## amorphous C95H5 at 3.152 g/cm³
r2SCAN+rVV10 results
remark: a learned potential made the glass
modulus of elasticity in tension: 761.128 GPa
average CN: 3.761
avg. bond length: 1.521 Å
formation energy relative to the pure elements: 0.572 eV per atom
p: 13.414 GPa